[DFT-PBEsol] hexagonal ZrTiN₂ (space group P-6m2), (11-20) slab, slab thickness = 7.6 Å: avg. NN distance r_NN = 2.066 Å, z_max − z_min of the slab's atomic positions = 6.192 Å, minimum interatomic distance = 1.963 Å
[DFT-PBE] BePdF6 (space group R-3), (11-20) surface, 7.2 Å film: avg. NN distance r_NN = 1.726 Å, z_max − z_min of the slab's atomic positions = 7.150 Å, minimum interatomic distance = 1.569 Å
[DFT-PBE] rhombohedral CdSnTe₂ (space group R-3m), (11-20) slab, slab thickness = 6.7 Å: avg. NN distance r_NN = 2.926 Å, z_max − z_min of the slab's atomic positions = 4.487 Å, minimum interatomic distance = 2.855 Å
[DFT-PBEsol] rhombohedral MgAu₂PbSn₂ (space group R3m), (11-20) slab, slab thickness = 9.2 Å: avg. NN distance r_NN = 2.770 Å, z_max − z_min of the slab's atomic positions = 7.221 Å, minimum interatomic distance = 2.671 Å
[PBE+D3(BJ)] hexagonal BiTeCl (space group P6₃mc), sheet, layer count 4: avg. NN distance r_NN = 2.970 Å, thickness t measured between outermost atomic centres = 22.14 Å, average interlayer spacing = 6.248 Å
[DFT-PBEsol] tetragonal CdIn₂Se₄ (space group I-42m), (1 0 1) slab, slab thickness = 10.4 Å: avg. NN distance r_NN = 2.541 Å, z_max − z_min of the slab's atomic positions = 9.448 Å, minimum interatomic distance = 2.467 Å
[DFT-PBEsol] LiSn2As2 (space group R-3m), (11-20) surface, 4.0 Å film: avg. NN distance r_NN = 2.644 Å, z_max − z_min of the slab's atomic positions = 2.514 Å, minimum interatomic distance = 2.641 Å
[DFT-PBEsol] AgGaNBr (space group R3m), (11-20) surface, 6.6 Å film: avg. NN distance r_NN = 2.115 Å, z_max − z_min of the slab's atomic positions = 6.831 Å, minimum interatomic distance = 1.834 Å
[DFT-PBE] tetragonal CoPtAl₂ (space group P4/mmm), (1 1 0) slab, slab thickness = 6.4 Å: avg. NN distance r_NN = 2.513 Å, z_max − z_min of the slab's atomic positions = 4.377 Å, minimum interatomic distance = 2.411 Å
[DFT-PBEsol] rhombohedral NiFe (space group R-3m), (10-10) slab, slab thickness = 5.7 Å: avg. NN distance r_NN = 2.413 Å, z_max − z_min of the slab's atomic positions = 4.830 Å, minimum interatomic distance = 2.392 Å
[DFT-PBE] B27 TiSi, (1 0 0) slab, slab thickness = 9.8 Å: avg. NN distance r_NN = 2.462 Å, z_max − z_min of the slab's atomic positions = 8.153 Å, minimum interatomic distance = 2.384 Å
[DFT-PBE] orthorhombic TiMo₃N₂ (space group Imm2), (1 0 0) slab, slab thickness = 4.2 Å: avg. NN distance r_NN = 2.085 Å, z_max − z_min of the slab's atomic positions = 2.365 Å, minimum interatomic distance = 2.046 Å
[DFT-PBE] monoclinic GaAlN₂ (space group Cm), (0 1 0) slab, slab thickness = 6.3 Å: avg. NN distance r_NN = 1.852 Å, z_max − z_min of the slab's atomic positions = 4.846 Å, minimum interatomic distance = 1.795 Å
[DFT-PBE] Al2PSb (space group R3m), (11-20) surface, 4.1 Å film: avg. NN distance r_NN = 2.398 Å, z_max − z_min of the slab's atomic positions = 3.013 Å, minimum interatomic distance = 2.309 Å
[DFT-PBEsol] orthorhombic Cd₂ZnS₂Se (space group Imm2), (0 1 0) slab, slab thickness = 12.2 Å: avg. NN distance r_NN = 2.394 Å, z_max − z_min of the slab's atomic positions = 10.28 Å, minimum interatomic distance = 2.290 Å
[DFT-PBEsol] tetragonal RuCoNiCu (space group I-4m2), (1 0 0) slab, slab thickness = 7.1 Å: avg. NN distance r_NN = 2.413 Å, z_max − z_min of the slab's atomic positions = 5.543 Å, minimum interatomic distance = 2.369 Å
[DFT (LDA)] orthorhombic Co₄Cu (space group Immm), (0 0 1) slab, slab thickness = 18.2 Å: avg. NN distance r_NN = 2.376 Å, z_max − z_min of the slab's atomic positions = 16.87 Å, minimum interatomic distance = 2.349 Å
[DFT-PBEsol] orthorhombic CuSbS₂ (space group Pmn2₁), (1 0 0) slab, slab thickness = 7.7 Å: avg. NN distance r_NN = 2.368 Å, z_max − z_min of the slab's atomic positions = 6.432 Å, minimum interatomic distance = 2.197 Å
[DFT-PBE] rhombohedral ZrTiCS (space group R3m), (11-20) slab, slab thickness = 8.4 Å: avg. NN distance r_NN = 2.218 Å, z_max − z_min of the slab's atomic positions = 7.199 Å, minimum interatomic distance = 2.048 Å
[DFT-PBEsol] C40 NbSi₂, (0001) slab, slab thickness = 8.8 Å: avg. NN distance r_NN = 2.563 Å, z_max − z_min of the slab's atomic positions = 6.600 Å, minimum interatomic distance = 2.540 Å
[DFT-PBE] hexagonal PtPb (space group P6₃/mmc), (10-10) slab, slab thickness = 15.2 Å: avg. NN distance r_NN = 2.809 Å, z_max − z_min of the slab's atomic positions = 13.77 Å, minimum interatomic distance = 2.736 Å
[DFT-PBE] tetragonal Na₅ClBr₄ (space group I4/mmm), (1 0 0) slab, slab thickness = 6.3 Å: avg. NN distance r_NN = 2.911 Å, z_max − z_min of the slab's atomic positions = 4.291 Å, minimum interatomic distance = 2.802 Å
[PBE+D3(BJ)] monoclinic GeSSe (space group P2₁/m), sheet, layer count 2: avg. NN distance r_NN = 2.461 Å, thickness t measured between outermost atomic centres = 8.932 Å, average interlayer spacing = 5.877 Å
[DFT-PBE] α-Sr₂VO₄, (0 0 1) slab, slab thickness = 12.8 Å: avg. NN distance r_NN = 2.129 Å, z_max − z_min of the slab's atomic positions = 10.38 Å, minimum interatomic distance = 1.915 Å
[PBE+D3(BJ)] 4H-NbSe2 (space group P-6m2), sheet, 2 layers: avg. NN distance r_NN = 2.592 Å, thickness t measured between outermost atomic centres = 9.499 Å, average interlayer spacing = 6.124 Å
[r²SCAN+D3(BJ)] trigonal In₂GaSeS₃ (space group P3m1), sheet, 1L: avg. NN distance r_NN = 2.452 Å, thickness t measured between outermost atomic centres = 9.727 Å, lattice parameter a = 3.940 Å
[DFT-PBEsol] hexagonal LaNiZn (space group P-62m), (10-10) slab, slab thickness = 18.5 Å: avg. NN distance r_NN = 2.677 Å, z_max − z_min of the slab's atomic positions = 17.18 Å, minimum interatomic distance = 2.498 Å
[DFT-PBE] tetragonal MnCo₂Pd (space group P4mm), (1 1 0) slab, slab thickness = 7.8 Å: avg. NN distance r_NN = 2.449 Å, z_max − z_min of the slab's atomic positions = 6.195 Å, minimum interatomic distance = 2.285 Å
[DFT-PBEsol] Pt2Mo-type VNi₂ (space group Immm), (0 0 1) slab, slab thickness = 18.8 Å: avg. NN distance r_NN = 2.477 Å, z_max − z_min of the slab's atomic positions = 17.40 Å, minimum interatomic distance = 2.469 Å
[DFT-PBEsol] orthorhombic ZrO₂ (space group Pnma), (0 1 0) slab, slab thickness = 5.1 Å: avg. NN distance r_NN = 2.004 Å, z_max − z_min of the slab's atomic positions = 4.091 Å, minimum interatomic distance = 1.965 Å
[DFT-PBE] tetragonal BiSi₂NbO₈ (space group I-4m2), (1 0 0) slab, slab thickness = 3.4 Å: avg. NN distance r_NN = 1.719 Å, z_max − z_min of the slab's atomic positions = 2.596 Å, minimum interatomic distance = 1.616 Å
[DFT (r2SCAN)] rock-salt AgCl (space group Fm-3m), (0 0 1) slab, slab thickness = 16.3 Å: avg. NN distance r_NN = 2.749 Å, z_max − z_min of the slab's atomic positions = 14.03 Å, minimum interatomic distance = 2.714 Å